Task: estimate the r2SCAN result for GaAl3N3As (space group Pm, monoclinic) (uniaxially strained by +1.6% along [100]).
Answer: lowest optical-branch frequency at the BZ center (negative for an imaginary mode) 97.84 1/cm